- bayerite H3AlO3 (P21/c), -2% biaxial strain in the (100) plane: PBE+D3 average electron effective mass 0.43 mₑ
- GeTiO3 (P4mm, #99): GGA-PBEsol (remark: doubtful) average electron effective mass 1.16 mₑ